[r2SCAN] cubic Sr2Si [Fm-3m], (331) surface, ending in Sr over Si: theoretical E_gap at the surface = 0.38 eV
[r²SCAN+rVV10] KSn(C2O4)F [P21/c], (101) surface, ending in 2 O (out of 3 O) over SnC, C, O (out of 3 O) and OF: theoretical E_gap at the surface = 2.82 eV
[r²SCAN+U+rVV10] (110)-oriented KMo2O2Cl7 surface [C2/c], top layer O (out of OCl), then Cl (out of OCl) and Mo: theoretical E_gap at the surface = 2.55 eV
[r2SCAN] Bi2Mg4O9 [P-3c1], (01-11) surface, ending in O over Mg and O: theoretical E_gap at the surface = 0.00 eV
[r²SCAN+rVV10] (10-10)-oriented wurtzite magnesium telluride surface, top layer MgTe, then MgTe: theoretical E_gap at the surface = 3.02 eV
[r2SCAN] (010)-oriented double perovskite NaLa2OsO6 surface, top layer O, then O: theoretical E_gap at the surface = 0.98 eV
[r²SCAN+U] (100)-oriented Rb2NaMnO4 surface [P21/m], top layer Na, then 2 O: theoretical E_gap at the surface = 1.75 eV
[r2SCAN] (0001)-oriented SrZr4(AsO4)6 surface [R-3], top layer Zr, then 3 O and 3 O: theoretical E_gap at the surface = 4.81 eV
[r²SCAN+rVV10] (001)-oriented silver(II) triflate surface [P-1], top layer 2 F, then F: theoretical E_gap at the surface = 0.79 eV
[r²SCAN+rVV10] (10-1)-oriented InSb2S4F surface [C2/m], top layer S, then SbF: theoretical E_gap at the surface = 1.45 eV
[r²SCAN+rVV10] (20-1)-oriented C6H2Cl3OTl surface [C2/c], top layer Cl, then TlHOCl: theoretical E_gap at the surface = 2.74 eV
[r2SCAN] (101)-oriented SrCu2O3 surface [Cmmm], top layer SrCu2O3, then SrCu2O3: theoretical E_gap at the surface = 0.55 eV
[r²SCAN+U] (001)-oriented Ba8V7O22 surface [C2/m], top layer Ba, then O (remark: The ionisation energy lies outside the usual range, so it may be wrong): theoretical E_gap at the surface = 0.57 eV
[r2SCAN] (110)-oriented Y2CrO6 surface [C2/c], top layer O (out of 4 O), then O, Cr, O, 3 O (out of 4 O) and Y: theoretical E_gap at the surface = 1.61 eV
[r2SCAN] IrSb2 [P21/c], (100) surface, ending in Sb over Ir: theoretical E_gap at the surface = 0.00 eV
[r²SCAN+rVV10] W3Te2Se4 [P-6m2], (0001) surface, ending in Se over W, Se and Te: theoretical E_gap at the surface = 0.81 eV
[r²SCAN+U] BiMnO(AsO4) [P-1], (010) facet, top layer half a plane of O, then half a plane of Bi, half a plane of Bi, half a plane of O and O: theoretical E_gap at the surface = 2.24 eV
[r2SCAN] (102)-oriented chalcopyrite beryllium silicon nitride surface, top layer BeSiN2, then BeSiN2: theoretical E_gap at the surface = 2.13 eV
[r2SCAN] orthorhombic-I HfO2 [Pbca], (121) surface, ending in O over 4 O: theoretical E_gap at the surface = 4.31 eV
[r2SCAN] (100)-oriented MgCd2O3 surface [Cmc21], top layer Cd, then O: theoretical E_gap at the surface = 1.18 eV
[r²SCAN+U] NiMnO2F2 [P2/c], (010) surface, ending in 2 F over Ni: theoretical E_gap at the surface = 2.26 eV
[r2SCAN] (100)-oriented RbVO2(SeO4)·3H2O surface [P21], top layer O (out of OSe), then H (out of OH), O (out of OH), O, Se (out of OSe) and H: theoretical E_gap at the surface = 3.08 eV
[r²SCAN+U] SrCaCo(PO4)2 [P-1], (001) surface, ending in Co over O: theoretical E_gap at the surface = 3.30 eV
[r²SCAN+rVV10] (01-12)-oriented Ga7Te10 surface [R32], top layer Ga, then Ga and Te: theoretical E_gap at the surface = 1.15 eV